MgAg2SnS4 (#111); DFT (PBEsol); volume per atom 23.2 Å³ per atom
BiSF (#186); RPA@r2SCAN; enthalpy of formation -1.30 eV per atom
Ti3W3Si4 (#38); DFT (PBEsol); D(E) averaged from about 0.2 eV below to about 0.2 eV above E_F 0.650 states/eV per atom; Hill shear modulus 126.1 GPa; polycrystalline Young's modulus (Hill) 315.5 GPa; Poisson's ratio (Voigt–Reuss–Hill average) 0.251; longitudinal sound speed in the polycrystalline material 6.367 km s⁻¹; speed of sound (shear waves, polycrystal) 3.671 km s⁻¹
HfWSn (#139); hybrid DFT (HSE06); minimum optical phonon frequency ω_min at the Γ point (imaginary modes negative) 70.89 cm-1